First-principles data

dibismuth triselenide [P31c, #159], (10-10)-plane biaxial strain: +2%, cell clamped out of plane by DFT-HSE06 → average electron effective mass 0.27 mₑ [expt.: unstrained Bi2Se3 (R-3m): electron mass 0.16 m_e (density-of-states, from transport, extrapolated to band edge)]
Rb2MgCdF6 [Fm-3m, #225], +1% (001) biaxial strain by DFT-PBEsol → average electron effective mass 0.51 mₑ
CaAgTeF [P4/nmm, #129], [001] axis strained uniaxially by +1% by TASK → average electron effective mass 0.37 mₑ
Na4ZnSb2 [R-3m, #166] by vdW-DF-cx → average electron effective mass 0.16 mₑ
Ca3In2O6 [I4/mmm] by DFT-PBEsol → average electron effective mass 0.30 mₑ
GeIBr2 [C2/m], at 1 GPa by DFT (LDA) → average electron effective mass 0.93 mₑ
C4H5BrClN3 [P-1] by rVV10 (remark: doubtful) → average electron effective mass 4.08 mₑ
C10Br8N2 [P2_1/c, #14], at 3 GPa by DFT (LDA) → average electron effective mass 1.46 mₑ
Mn2GeI6 [C2/m] by r2SCAN+rVV10 → average electron effective mass 1.17 mₑ
Ga2SeS [R3m], +1% biaxial strain in the (0001) plane by r2SCAN+D4 → average electron effective mass 0.19 mₑ
Be2Mg3Se2Te3 [R3m, #160], (0001)-plane biaxial strain: +2%, cell clamped out of plane by DFT-PBEsol → average electron effective mass 0.21 mₑ
Ba2InGaO5 [Cm, #8] by DFT (LDA) → average electron effective mass 0.31 mₑ
Sc3Ga2Al3P8 [Cmm2], +1.6% biaxial strain in the (001) plane by DFT-r2SCAN → average electron effective mass 0.37 mₑ
ordered Hf0.5Zr0.5S2 [P-3m1, #164] by HISS+SOC → average electron effective mass 0.76 mₑ
CsO2Cl [Cmcm, #63] by DFT-HSE06 (remark: doubtful) → average electron effective mass 0.77 mₑ
H4MnAs3NS6 [R3, #146], +2.25% (0001) biaxial strain by DFT-r2SCAN → average electron effective mass 1.11 mₑ